Computed values

1. ZrMoSi (space group Pnma): r2SCAN meta-GGA (remark: metallic, and in good metals electrons carry most of the heat) electronic thermal conductivity by Wiedemann Franz at 300 K 18 W/(m K), bulk over shear modulus 1.75, longitudinal sound speed 6.84 km/s, transverse sound speed 3.90 km/s, mean sound speed 4.33 km/s, Debye temperature 503 K, minimum lattice thermal conductivity 1.2 W/(m K)
2. Mn3B2 (space group P4/mbm): r2SCAN meta-GGA (remark: metallic, and in good metals electrons carry most of the heat) electronic thermal conductivity by Wiedemann Franz at 300 K (PBEsol) 17 W/(m K), bulk over shear modulus 1.43, longitudinal sound speed 8.27 km/s, transverse sound speed 4.97 km/s, mean sound speed 5.50 km/s, Debye temperature 792 K, minimum lattice thermal conductivity 2.4 W/(m K)
3. CaNb2Ru3 (space group P4/mmm): r2SCAN meta-GGA (remark: metallic, and in good metals electrons carry most of the heat) electronic thermal conductivity by Wiedemann Franz at 300 K 22 W/(m K), bulk over shear modulus 1.90, longitudinal sound speed 5.34 km/s, transverse sound speed 2.97 km/s, mean sound speed 3.31 km/s, Debye temperature 381 K, minimum lattice thermal conductivity 0.94 W/(m K)
4. YHf2Rh3 (space group P4/mmm): r2SCAN meta-GGA (remark: metallic, and in good metals electrons carry most of the heat) electronic thermal conductivity by Wiedemann Franz at 300 K 24 W/(m K), bulk over shear modulus 3.84, longitudinal sound speed 4.20 km/s, transverse sound speed 1.85 km/s, mean sound speed 2.09 km/s, Debye temperature 236 K, minimum lattice thermal conductivity 0.63 W/(m K)
5. Mg3Rh2Cu (space group P4/mmm): r2SCAN meta-GGA (remark: metallic, and in good metals electrons carry most of the heat) electronic thermal conductivity by Wiedemann Franz at 300 K 100 W/(m K), bulk over shear modulus 1.92, longitudinal sound speed 5.35 km/s, transverse sound speed 2.97 km/s, mean sound speed 3.30 km/s, Debye temperature 400 K, minimum lattice thermal conductivity 1.0 W/(m K)
6. WIr5Al4 (space group P4/mmm): r2SCAN meta-GGA (remark: metallic, and in good metals electrons carry most of the heat) electronic thermal conductivity by Wiedemann Franz at 300 K (PBEsol) 70 W/(m K), bulk over shear modulus 1.82, longitudinal sound speed 5.57 km/s, transverse sound speed 3.14 km/s, mean sound speed 3.49 km/s, Debye temperature 434 K, minimum lattice thermal conductivity 1.2 W/(m K)
7. PtSi (space group Cmcm): r2SCAN meta-GGA (remark: metallic, and in good metals electrons carry most of the heat) electronic thermal conductivity by Wiedemann Franz at 300 K 28 W/(m K), bulk over shear modulus 3.57, longitudinal sound speed 4.05 km/s, transverse sound speed 1.83 km/s, mean sound speed 2.06 km/s, Debye temperature 243 K, minimum lattice thermal conductivity 0.67 W/(m K)
8. Ba3Al5 (space group P63/mmc): r2SCAN meta-GGA (remark: metallic, and in good metals electrons carry most of the heat) electronic thermal conductivity by Wiedemann Franz at 300 K 5.5 W/(m K), bulk over shear modulus 1.71, longitudinal sound speed 4.07 km/s, transverse sound speed 2.33 km/s, mean sound speed 2.59 km/s, Debye temperature 250 K, minimum lattice thermal conductivity 0.51 W/(m K)